crystal & case & functional & remark & result \\
\hline
amorphous SiO$_{2}$ with 4.1 OH/nm² & reaction O-H* + AlMe3 → O-AlMe2* + CH4 (AlMe3 = trimethylaluminium), lateral cell area: 1.45 nm² & r²SCAN+rVV10 & not checked against measurements; one patch of a glass that a learned potential made; the slab has a lower form & ΔE$_{rxn}$ (separated reactants → adsorbed products) -2.64 eV; overall energy change of reaction from isolated reactants to isolated products -2.43 eV; energy of desorption of the volatile product 0.21 eV \\
non-crystalline Ga$_{2}$O$_{3}$ & O vacancy (charge +1; the missing O was bonded to 3 Ga; nearest metals Ga at 1.7 Å, Ga at 1.9 Å, Ga at 2.5 Å, Ga at 3.0 Å and Ga at 3.5 Å) & DFT (r2SCAN) & not checked against measurements; a learned potential made the glass; this form is never the stable one in HSE06 & square root of the second central moment of the full EPR spectrum due to In, Ga and H hyperfine interactions 61.2 mT; RMS field spread σ$_{B}$ of the whole In, Ga and H EPR hyperfine pattern about its center of gravity (largest single-nucleus contribution excluded) 25.8 mT; normalized participation ratio of the spin density (~180-atom cell) 0.043 \\
NBN* dissociation to BN* + N* at the (110) surface of molybdenum & - & RPBE//rev-vdW-DF2 & not checked against measurements & surface reaction energy ΔE, each adsorbate in its own cell -0.28 eV \\
outward C diffusion at Ir(100) & 1.7 C atoms/nm², from the lowest-energy site at a depth of 2.15–4.3 Å to the lowest-energy site within 2.15 Å below the surface & rev-vdW-DF2 + harmonic transition-state theory & the real surface reconstructs, unlike this one & common logarithm of the first-order rate constant (s⁻¹) at 200 °C -6.8; common logarithm of the first-order rate constant (s⁻¹) at 300 °C -3.4; common logarithm of the first-order rate constant (s⁻¹) at 400 °C -0.9 \\
saddle point for the gas-phase WCl$_{5}$ + Zn(C$_{2}$H$_{5}$)$_{2}$ → W(C$_{2}$H$_{5}$)Cl$_{4}$ + Zn(C$_{2}$H$_{5}$)Cl ligand-exchange reaction & doublet pathway & ωB97X-D3(BJ) & - & length of the breaking W–Cl bond 2.32 Å; Mayer bond order (MBO) of the W–Cl bond being broken 1.02; length of the breaking Zn–C bond 1.97 Å; Mayer bond order (MBO) of the Zn–C bond being broken 0.94; forming W–C bond length 3.71 Å; BO_Mayer(W–C) of the forming bond 0.05 \\
low-density amorphous InGaZnO$_{4}$ (4.75 g/cm³) & O atom (neighbours Zn at 1.86 Å (which has 4 O), In at 2.11 Å (5 O), In at 2.17 Å (3 O); 2.92 Å from the defect) at an O vacancy holding one H (charge -1; as H on metal; the missing O was bonded to 2 In, 1 Ga and 1 Zn; nearest metals Zn at 2.1 Å, Ga at 2.2 Å, In at 2.6 Å, Ga at 3.2 Å and In at 3.2 Å) & DFT (r2SCAN) & such values missed their lab check; a learned potential made the glass; it may ionize in a larger cell; metals trap two of the electrons, and in HSE06 such forms are almost never as stable as charge +1; includes a lasting rearrangement of the glass & ¹⁷O quadrupolar coupling constant C_Q 4.53 MHz; quadrupole asymmetry parameter η 0.01 \\
gas-phase reaction Si(CH3)3(N(CH3)2) → SiH(CH3)3 + CH3NCH2 & - & ωB97M-V//PBE0-D3(BJ) & not checked against measurements & Δ$_{r}$H(298 K) 149.8 kJ mol⁻¹ \\
a free-standing (001) film of 6 cation layers cut from antipolar orthorhombic (Pbca) HfO2 & indexed on a 10.0 × 5.2 × 5.0 Å cell, with 2 HF taken up on each face per 52 Å² cell & r²SCAN+rVV10 & not checked against measurements & average bond distance in metal layer 1 counting inward from the surface (mean of top and bottom) 2.090 Å; average bond distance in metal layer 2 counting inward from the surface (mean of top and bottom) 2.133 Å; average bond distance in metal layer 3 counting inward from the surface (mean of top and bottom) 2.133 Å \\
single I_Al defect 1.1 Å beneath the Al-terminated Al$_{3}$Ta(110) surface & optimized geometry has I off its nominal site & r²SCAN+rVV10 on rescaled rev-vdW-DF2 geometries & the same calculation in rev-vdW-DF2 missed its lab check on pure metals; metastable, as the impurity lies lower away from the site & I-for-Al substitutional energy with μ(I) = E(HI, gas) − ½E(H$_{2}$, gas) and μ(Al) = E(solid Al) per atom 1.90 eV; energy of segregation from the corresponding site 4.0 Å deep to this site (negative if favorable) -3.05 eV \\
CH$_{3}$OH* → CH$_{3}$* + OH* on Ru/Si-terminated RuSi(110) with the CsCl structure & - & r²SCAN+rVV10//rev-vdW-DF2 & not checked against measurements & surface reaction energy ΔE, each adsorbate in its own cell -0.31 eV \\
gaseous IrCp(CO)(N2) & name: carbonyl(cyclopentadienyl)(dinitrogen)iridium & ωB97M-V//ωB97X-D3(BJ) & - & energy change of the cation on relaxation from the neutral geometry -0.25 eV \\
gaseous Mo(CO)(PMe3)⁺ & sextet, cation of: carbonyl(trimethylphosphine)molybdenum & ωB97M-V//ωB97X-D3(BJ) & - & ΔE$_{elec}$ (quartet − sextet) 0.23 eV \\
vacancy-compensated Ba-doped ZrO$_{2}$ in the antipolar Pbca structure, 3.12% Ba on cation sites, 1.56% V_O on O sites & epitaxial constraint: polar phase (111), biaxial strain -2%, orientation of lowest energy for this phase, 1 SQS, Zr$_{31}$BaO$_{63}$ & HSE06 on r²SCAN+rVV10 geometries & not checked against measurements & calculated E$_{g}$ (counting any defect levels) 5.33 eV \\
interstitial O in amorphous In-Ga-Zn oxide (In:Ga:Zn = 5:1:3) & at a site where it rests at charge 0 as a peroxide ion, with O bonded to Ga at 1.87 Å, In at 2.20 Å, and O bonded to Zn at 1.98 Å, Zn at 2.07 Å, Fermi level at the conduction band minimum, against ½O2 & DD-PBE0 & a learned potential made the glass; not checked against measurements, and a related check on crystals missed; one site in one model & energy required to form the defect in charge state 0 1.11 eV; energy required to form the defect in charge state -2 -0.56 eV \\
gas-phase reaction [CoI2]2 → 2 CoI2 & - & a collision-limit estimate on ωB97M-V//PBE0-D3(BJ) & not checked against measurements; spin-contaminated; a ground state's spin is unsure; spin-orbit coupling is treated only roughly & log₁₀ of the upper-bound high-pressure-limit rate coefficient in s⁻¹ at 200 °C 2.8; log₁₀ of the upper-bound high-pressure-limit rate coefficient in s⁻¹ at 300 °C 5.4; log₁₀ of the upper-bound high-pressure-limit rate coefficient in s⁻¹ at 400 °C 7.2 \\
F at the [1$\bar{2}$10](10$\bar{1}$2) STGB in hcp Ru (tilt axis [1$\bar{2}$10], boundary plane (10$\bar{1}$2)) & solute coverage of one atom per 0.69 nm² & DFT-PBEsol & only its sign in r2SCAN was checked against measurements & Δ(2γ_int) per solute atom in the Rice-Wang model, solute in the as-cleaved position (negative = embrittling) -2.92 eV \\
Al$_{0.67}$Sc$_{0.33}$N (wurtzite), Gd content 2.08% of cation sites & fully relaxed, single Al$_{31}$Sc$_{16}$GdN$_{48}$ SQS & DFT (LDA) & the same calculation in HSE06 missed its lab check; 4f levels left out & calculated E$_{g}$ (counting any defect levels) 3.20 eV \\
H atom in an interstitial position near the boundary between orthorhombic HfO$_{2}$(100) and amorphous SiO$_{2}$ & site in a-SiO$_{2}$ at 0.8 Å from interface no. 2, bound to 1 O in the +1 state and to 2 Hf in the -1 state & hybrid DFT (HSE06) & one site in one model; the H stays a proton, with its electrons on the stack's own atoms; this method missed its lab check & 177Hf isotropic hyperfine interaction at the main spin-bearing atom, charge state 0 267.3 MHz \\
glassy Si$_{2}$N$_{2}$O & reaction Si-N + HF → Si-F + H-N of one molecule with one Si-N bond, 3-bond average, typical sites & PBE0-D3(BJ) on r²SCAN+rVV10 geometries & the same calculation in r2SCAN+rVV10 missed its lab check on reaction energies; a learned potential made the glass; many such bonds gave no path; at some sites the attacked bond doesn't fully break & ΔE$_{rxn}$ (vs. free molecule + empty glass, negative = favourable) 0.28 eV \\
wurtzite AlN with Sc on 27.1% of the cation sites & (0001) film at -1% biaxial strain, one quasi-random Al35Sc13N48 cell & DFT-PBEsol & not checked against measurements & ε$_{11}$^S (static, ⊥ c) 9.58; static k value along c at fixed strain 12.26 \\
GaN(10$\bar{1}$0) fully covered with Ga–NH$_{2}$ and N–H groups (one adsorbate per top-layer Ga or N) & band of the rock of NH2 bonded to Ga (mixed with the wag of NH2 bonded to Ga; 6 modes per cell), lateral cell size 1.0 nm² & r²SCAN+rVV10 & not checked against measurements & IR band intensity per simulation cell (electric field along the surface normal) 1.9 km/mol \\
a shorted capacitor of wurtzite Al0.67Sc0.33N (0001) on Ti-ended TiN(111) and under Ru(0001) & 8 cation planes thick, ordered alloy with zigzag chains of the rarer cation, rock-salt TiN and hcp Ru strained to fit the film, abrupt single-domain model, polarized away from the top interface & r²SCAN+rVV10 & not checked against measurements; the bottom electrode is strained by up to 5.6% & zero-field surface-normal polarization of the local structure at mid-thickness (layered hexagonal P6₃/mmc phase taken as P = 0) 107.3 μC cm⁻²; dielectric displacement at the film centre 107.6 μC cm⁻²; out-of-plane strain at the film center relative to bulk with the same in-plane lattice parameters 0.2 % \\
amorphous TiO$_{2}$ with 4.1 OH/nm² & reaction O-H* + RuCpEt(CO)2 → O-RuEt(CO)2* + CpH (RuCpEt(CO)2 = dicarbonyl(cyclopentadienyl)(ethyl)ruthenium), A = 1.46 nm², P = 10 Pa & transition-state theory on optB88-vdW//r²SCAN+rVV10 & r2SCAN+rVV10 missed its lab check on sticking probabilities; a higher saddle may lie on the way; one patch of a glass that a learned potential made; with estimated vibrations & common logarithm of the net per-site reaction rate in s⁻¹ at 150 °C, competition from other reactions ignored -5.1; common logarithm of the net per-site reaction rate in s⁻¹ at 250 °C, competition from other reactions ignored -3.9; common logarithm of the net per-site reaction rate in s⁻¹ at 350 °C, competition from other reactions ignored -3.0; common logarithm of the net per-site reaction rate in s⁻¹ at 450 °C, competition from other reactions ignored -2.5 \\
Hf-doped layered hexagonal GaN with charge-compensating cation vacancies (Hf on 6.25%, vacancies on 2.08% of cation sites), layers held flat & fully relaxed, single Ga$_{44}$Hf$_{3}$N$_{48}$ SQS & r²SCAN+rVV10 & not checked against measurements & unit-cell parameter a 3.321 Å; lattice constant c 4.731 Å \\
polar orthorhombic (Pca21) Hf$_{0.5}$Zr$_{0.5}$O$_{2}$ with Ge on 6.25% of the cation sites & mechanically free, single Hf$_{15}$Zr$_{15}$Ge$_{2}$O$_{64}$ SQS, monodomain, long axis as 1, polarization as 3, sign of P taken from the fluorite reference & DFT (r2SCAN) & not checked against measurements & stiffness matrix element C44 82 GPa; stiffness matrix element C55 56 GPa; stiffness matrix element C66 101 GPa \\
the reactant complex of the gas-phase abstraction TiI4 + SiCl3 → TiI3 + SiCl3I & doublet & ωB97X-D3(BJ) & - & entropy minus the summed entropies of the isolated reactants, all at 1 bar and 298 K -175.3 J/(mol K); r(Ti–Si) for the extra bond linking the two reactants 2.78 Å; Mayer bond order (MBO) of the additional Ti–Si bond linking the reactants 0.41; r(I–Si) for the extra bond linking the two reactants 3.22 Å; Mayer bond order (MBO) of the additional I–Si bond linking the reactants 0.14; total Hirshfeld charge of the reactant 1 fragment 0.09 e \\
the gas-phase dissociative ionization e⁻ + NiOCl → NiCl⁺ + O + 2 e⁻ & - & CCSD(T)//ωB97X-D3(BJ) & not checked against measurements; a large triples correction & thermodynamic energy threshold E$_{thr}$ at 0 K 13.00 eV \\
gas-phase abstraction reaction of H atoms with HfI$_{4}$ to give HfI$_{3}$ and HI & - & transition-state theory with Eckart tunneling on CCSD(T)//ωB97X-D3(BJ) & not checked against measurements; a lower saddle may exist; part of the path wasn't followed, so the barrier may be higher; strong spin-orbit coupling is left out; its basis overbinds saddles with such heavy atoms, so the barrier is probably too low & base-10 logarithm of the limiting high-pressure rate constant k$_{∞}$ in cm³ molecule⁻¹ s⁻¹ at 100 °C -16.8; base-10 logarithm of the limiting high-pressure rate constant k$_{∞}$ in cm³ molecule⁻¹ s⁻¹ at 200 °C -15.1; base-10 logarithm of the limiting high-pressure rate constant k$_{∞}$ in cm³ molecule⁻¹ s⁻¹ at 300 °C -14.1; base-10 logarithm of the limiting high-pressure rate constant k$_{∞}$ in cm³ molecule⁻¹ s⁻¹ at 400 °C -13.3 \\
amorphous mixed oxide of indium, gallium and zinc in the atomic proportions 1:1:2 & O atom (bonded to 2 Ga and 1 Zn; 3.86 Å from the defect) at interstitial H (charge -1; as a hydroxyl; nearest metals Zn at 2.4 Å, Zn at 2.5 Å, In at 2.7 Å, Zn at 2.8 Å and Zn at 3.3 Å) & HSE06 on r²SCAN geometries & such values missed their lab check; a learned potential made the glass; metals trap two of the electrons, and in HSE06 such forms are almost never as stable as charge +1; includes a lasting rearrangement of the glass & ¹⁷O quadrupolar coupling constant C_Q 5.71 MHz \\
gaseous Al(EtCp) & name: (ethylcyclopentadienyl)aluminium & ωB97M-V//ωB97X-D3(BJ) & - & Al 3s contribution to the hole orbital after ionisation without geometry relaxation 73 %; Al 3p contribution to the hole orbital after ionisation without geometry relaxation 16 %; C 2p contribution to the hole orbital after ionisation without geometry relaxation 8 %; root-mean-square radius of the orbital emptied on vertical ionisation 1.8 Å \\
amorphous mixed oxide of indium, gallium and zinc in the atomic proportions 2:3:1 & In atom (neighbours O at 2.08, 2.09, 2.12, 2.14 and 2.24 Å; nearest metal Zn at 3.12 Å; 4.13 Å from the defect) at an O vacancy (charge +1; the missing O was bonded to 1 In and 2 Ga; nearest metals Ga at 1.8 Å, In at 1.9 Å, Ga at 2.8 Å, Ga at 3.2 Å and Ga at 3.6 Å) & DFT (r2SCAN) & not checked against measurements; a learned potential made the glass; this method's Ga and In couplings were 30 to 70% too small in two measured radicals; the isotropic part lacks core polarization; this form is never the stable one in HSE06 & ¹¹⁵In isotropic hyperfine coupling constant -31.2 MHz; ¹¹⁵In HFCC (smallest-magnitude principal component) -30.8 MHz; principal ¹¹⁵In hyperfine coupling constant of intermediate magnitude -31.2 MHz; principal value of A(¹¹⁵In) with the largest magnitude -31.6 MHz \\
Al(N(CH3)2)Cp adsorbed on Al-terminated Al3Ti(110) & - & r²SCAN+rVV10//rev-vdW-DF2 & the same calculation in rev-vdW-DF2 missed its lab check & E$_{form}$ using solid Al and CH$_{4}$, NH$_{3}$ and H$_{2}$ gases as references 6.22 eV \\